First-principles data

| formula | symmetry | theory | result |
|---|---|---|---|
| AgPd9Y2 | #123 | r2SCAN | closest Pd–Ag contact distance 2.81 angstrom; closest Pd–Pd contact distance 2.81 angstrom; closest Y–Pd contact distance 2.87 angstrom |
| SrPt(PO4)2 | C2/m | r2SCAN | closest P–O contact distance 1.51 angstrom; closest Pt–O contact distance 1.97 angstrom; closest Sr–O contact distance 2.58 angstrom |
| GaPt2Si | #59 | r2SCAN | closest Pt–Si contact distance 2.47 angstrom; closest Pt–Ga contact distance 2.63 angstrom |
| Au3Cu2Ba | #191 | r2SCAN | closest Cu–Au contact distance 2.64 angstrom; closest Ba–Cu contact distance 3.37 angstrom |
| CoSrN | #131 | r2SCAN | closest Co–N contact distance 1.81 angstrom; closest Sr–N contact distance 2.65 angstrom |
| Li2SrGeO4 | P3121 | r2SCAN | closest Ge–O contact distance 1.76 angstrom; closest Li–O contact distance 1.93 angstrom; closest Sr–O contact distance 2.57 angstrom |
| SrCaPd | P21/c | r2SCAN | closest Pd–Pd contact distance 2.85 angstrom; closest Ca–Pd contact distance 2.92 angstrom; closest Sr–Pd contact distance 3.12 angstrom |
| Tl6I5Br | #12 | r2SCAN+rVV10 | closest Tl–Br contact distance 3.31 angstrom; closest Tl–I contact distance 3.45 angstrom |